DFT results

compound; symmetry; case; functional; remark; result
α-cristobalite SiO2(101) with 4.9 single silanols per nm²; -; "reaction Hf-O-H* + ZrCl4 → Hf-O-ZrCl3* + HCl (next cycle's ligand exchange; following O-H* + HfCl4 → O-HfCl3* + HCl and then O-HfCl3* + H2O → O-HfCl2(OH)* + HCl and then O-HfCl2(OH)* + H2O → O-HfCl(OH)2* + HCl and then O-HfCl(OH)2* + H2O → O-Hf(OH)3* + HCl; the grafted Hf is bonded to one O and one OH of the surface), 1.63 nm² cell"; RPBE//r²SCAN+rVV10; not checked against measurements; "reaction energy (from the separated reactants to the separated products) 0.10 eV; reaction energy (from the separated reactants to the separated products, at the best site found) 0.00 eV; reaction energy (from the separated reactants to the adsorbed products, before desorption) 0.44 eV; desorption energy of the gaseous product -0.33 eV"
gaseous TiCl3(NMe2); -; name: trichloro(dimethylamido)titanium; ωB97M-V without VV10//ωB97X-D3(BJ); not checked against measurements; mean static electronic polarizability 17.2 Å³
wurtzite AlN; -; Mo_Al, charge state +1, 2 unpaired electrons, free-carrier scattering neglected, defect concentration 1 × 10²⁰ cm⁻³, directionally averaged; r²SCAN + T-matrix and Boltzmann transport; "this method missed its lab check on dopants that give free carriers; the defect's scattering is probably a little low; leaves out scattering by the defect's spin or reorientation"; lattice thermal conductivity at 300 K (with only the defect's force-constant change) 211 W/(m K)
m-HfO₂; -; (V_O + Si_Hf) complex, charge +1, spin 1/2, on the O site with 3 Hf at a mean 2.08 Å, about C1 symmetry, nucleus: Hf with 6 O at 2.02 to 2.29 Å, 3.8 Å from the atom with the most spin; HSE; this charge is never the stable one; "net spin on the atom (in its Voronoi cell) 0.292 electrons; net s spin on the atom (in its PAW sphere) 0.007 electrons; net p spin on the atom (in its PAW sphere) 0.007 electrons; net d spin on the atom (in its PAW sphere) 0.129 electrons"
bond-breaking step that turns adsorbed CH₂CCCHCHC into adsorbed CHCCCHCHC plus hydrogen adatom on Al/Ir-terminated IrAl(110); -; -; harmonic transition-state theory on r²SCAN+rVV10//rev-vdW-DF2; the same calculation in rev-vdW-DF2 missed its lab check on barriers; "log10 of the forward rate constant in s⁻¹ (200 °C) 1.5; log10 of the forward rate constant in s⁻¹ (300 °C) 3.5; log10 of the forward rate constant in s⁻¹ (400 °C) 5.0; log10 of the backward rate constant in s⁻¹ (300 °C, per site at unit coverages) 1.4"
Mg-doped wurtzite ZnO with Mg on 33.3% of cation sites; -; (0001) film, εxx = εyy = -3%, single SQS cell (Zn₃₂Mg₁₆O₄₈), lowest unconstrained switching pathway found, 48 f.u. switched; LDA; not checked against measurements; switching barrier 71.6 meV per formula unit
SiClF* dissociation into SiF* and Cl* on the Si-terminated C49-TiSi₂(021) surface (a < c < b); -; -; rev-vdW-DF2; this method missed its lab check; activation barrier from the adsorbed reactant 0.50 eV
the gas-phase ion-pair formation e⁻ + TeCl(SMe) → Te(SMe)⁺ + Cl⁻ + e⁻; -; -; ωB97M-V//ωB97X-D3(BJ); "not checked against measurements; a ground state's spin is unsure"; thermochemical threshold energy at 0 K 7.23 eV
amorphous WO3 with 4.1 OH per nm² (a model of tungsten's native oxide); -; reaction O-H* + HfCp(NMe2)3 → O-Hf(C5H5)(NMe2)2* + HNMe2 (HfCp(NMe2)3 = (cyclopentadienyl)tris(dimethylamido)hafnium), 1.46 nm² cell, gas at 10 Pa; transition-state theory on optB88-vdW//r²SCAN+rVV10; "not checked against measurements; an upper limit; one patch of a glass that a learned potential made"; "Arrhenius activation energy of desorption of the gaseous product (250 °C) 0.77 eV; log10 of the rate constant of desorption of the gaseous product in s⁻¹ (250 °C) 11.0"
the gas-phase dissociative electron attachment e⁻ + CHF2I → CF2I⁻ + H; -; -; ωB97M-V//ωB97X-D3(BJ); not checked against measurements; thermochemical threshold energy at 0 K 1.62 eV
InAs; F4̄3m; glide on (111) with slip vector 1/2[11̄0], cut through the narrowly spaced double layer, i.e. the glide set; HSE06 on r²SCAN geometries; "not checked against measurements; the cell has little or no gap"; unstable stacking fault energy (also relaxed sideways) 1054 mJ/m²
diamond-cubic Ge; Fd3̄m; Pt_Ge, neutral charge state, defect density 1×10²⁰ cm⁻³; HSE06 (partly with r²SCAN force constants) + T-matrix and Boltzmann transport; "the same calculation in r2SCAN missed its lab check; rough, as its electronic state depends on the k-points; rough, as an atom is too loosely held to be harmonic; the force constants are rough"; "mean phonon-defect scattering rate from the force-constant change alone (0.5 THz) 94 ns⁻¹; mean phonon-defect scattering rate from the force-constant change alone (1 THz) 28 ns⁻¹; mean phonon-defect scattering rate from the force-constant change alone (1.5 THz) 23 ns⁻¹; mean phonon-defect scattering rate from the force-constant change alone (2 THz) 43 ns⁻¹; mean phonon-defect scattering rate from the force-constant change alone (3 THz) 73 ns⁻¹; mean phonon-defect scattering rate from the force-constant change alone (4 THz) 19 ns⁻¹"
clean Mo(110); -; "reaction Ru(EtCp)2 → Ru(EtCp)* + EtCp* (Ru(EtCp)2 = bis(ethylcyclopentadienyl)ruthenium) at a full inhibitor layer of acetylacetone (enol) (bound by Hacac → C5H7O2* + ½ H2; 3.3 per nm²), 1.54 nm² surface unit cell, gas-phase pressure of 10 Pa"; transition-state theory on r²SCAN+rVV10; "not checked against measurements; a surface atom is drawn up, over an unknown barrier; from a constrained structure, not a true saddle; the final products' energy is unknown; with estimated vibrations"; "log10 of the net rate per site in s⁻¹, ignoring competing reactions (150 °C) -71.9; log10 of the net rate per site in s⁻¹, ignoring competing reactions (250 °C) -58.5; log10 of the net rate per site in s⁻¹, ignoring competing reactions (350 °C) -49.3"
wz-GaN:Mg,Ti with 25% Mg and 25% Ti as percentages of all cation sites; -; zero stress, one Ga₂₄Mg₁₂Ti₁₂N₄₈ special quasirandom structure (SQS); r²SCAN; not checked against measurements; electromechanical coupling kt² 5.5 %
reconstructed fluorinated rutile TiO₂(110) surface with terminal and bridging F, after adsorption of 0.9 HF/nm²; -; 1.15 nm² surface cell; r²SCAN+rVV10; sensitive to the slab's thickness; number of broken back bonds in the cell 0.0
a-Al₂O₃ on a-Si₃N₄; -; "O atom (bonded to 3 Al at 1.80 to 1.87 Å; 4.6 Å into the amorphous Al2O3 from the interface) in a stack"; HSE; one small model of the interface; intrinsic-atomic-orbital (IAO) charge of O (ground state) -0.88 e
Cl-terminated Si(001)-(2×1); -; "reaction GeH4(g) + Cl* → H* + GeH3Cl(g) (exchange with a surface group; the two bonds swap partners) at a surface Ge atom next to Ge, 2.36 nm² surface cell"; rev-vdW-DF2//r²SCAN+rVV10; not checked against measurements; "activation barrier (from the adsorbed state) 1.30 eV; transition-state energy (relative to the separated reactants) 1.17 eV; reverse barrier (from the adsorbed products) 1.07 eV; overall barrier (largest rise from any state to a later one, desorption included) 1.30 eV"
shorted BaTiO₃ FeCAP (P4mm phase, (001) orientation) with RuO₂-terminated SrRuO₃(001) on both sides; -; 17 cation planes thick, ending in BaO, cubic perovskite SrRuO3 strained to fit the film, abrupt single-domain model, with La in place of all the outermost cations at its top interface, polarized away from the top interface, reached by spontaneous reversal from the opposite polarity; LDA on r²SCAN+rVV10 geometries; "the same calculation in HSE06 missed its lab check; sensitive to spin; a band edge is near the Fermi level in r2SCAN+rVV10, so carriers may spill into the film"; "electron barrier (interface that the polarization points away from) 0.16 eV; electron barrier (interface that the polarization points toward) -0.08 eV; hole barrier (interface that the polarization points away from) 1.61 eV; hole barrier (interface that the polarization points toward) 1.85 eV"
clean Cu(111); -; "reaction C2H5O* + H2 → EtOH + H* at a full inhibitor layer of ethanol (bound by EtOH → C2H5O* + ½ H2; 4.7 per nm²), 1.48 nm² supercell"; optB88-vdW//r²SCAN+rVV10; r2SCAN+rVV10 missed its lab check on layers' densities and losses; "activation barrier (from the adsorbed state) 0.57 eV; transition-state energy (relative to the separated reactants) 0.51 eV; reaction energy (from the separated reactants to the adsorbed products) -0.33 eV; reaction energy (from the separated reactants to the separated products) 0.25 eV; desorption energy of the gaseous product 0.58 eV"
amorphous InGaZnO4 (cooled at 270 K/ps); -; Zn atom (bonded to 5 O at 1.97 to 2.43 Å), defect-free, quenched sample 7; LAK on r²SCAN geometries; "such values missed their lab check; a learned potential made the glass"; quadrupole coupling C_Q of ⁶⁷Zn 19.6 MHz
clean Co(0001); -; ordered monolayer of the carboxylic acid C5H10O2 (R-COOH → RCOO* + ½ H2, R = butyl), packing density 3.81 molecules/nm², 1 per supercell; rev-vdW-DF2; not checked against measurements; "reaction energy per molecule (from the uncoated surface and the gas, negative if favourable) -1.30 eV; reaction energy per area (from the uncoated surface and the gas, negative if favourable) -5.0 eV/nm²; work function of the uncoated surface 5.23 eV"
ZrO₂ (polar orthorhombic, Pca2_1) with La on 6.25% of cation sites and O-site vacancies of which 1.56% of O sites are compensating and 3.12% uncompensated; -; zero stress, one Zr₃₀La₂O₆₁ special quasirandom structure (SQS); r²SCAN; "not checked against measurements; the gap is narrow, which makes responses unsure"; "Hill bulk modulus 187 GPa; Hill shear modulus 93 GPa"
Cu₂O(100) with 5.6 bridging OH/nm² (model of native copper oxide); -; reaction Ru(tmm)(CO)3 → Ru(tmm)(CO)2* + CO (Ru(tmm)(CO)3 = tricarbonyl(trimethylenemethane)ruthenium), 1.43 nm² surface unit cell, gas-phase pressure of 10 Pa; transition-state theory on r²SCAN+rVV10; "this method missed its lab check on sticking probabilities; the saddle may be that of another motion"; "Arrhenius activation energy of the reaction from the adsorbed state (250 °C) 1.16 eV; log10 of the prefactor of the reaction from the adsorbed state in s⁻¹ (250 °C) 11.8; log10 of the rate constant of the reaction from the adsorbed state in s⁻¹ (250 °C) 0.6; log10 of the reverse rate constant in s⁻¹ (250 °C) 6.8; log10 of the reaction probability per collision (250 °C) -10.5"
CH₃CH₂OH/Ru(0001) adsorption system; -; -; rev-vdW-DF2; this method missed its lab check on binding energies; "harmonic free energy of adsorption at 10 Pa (200 °C) 0.36 eV; harmonic free energy of adsorption at 10 Pa (300 °C) 0.61 eV; harmonic free energy of adsorption at 10 Pa (400 °C) 0.84 eV"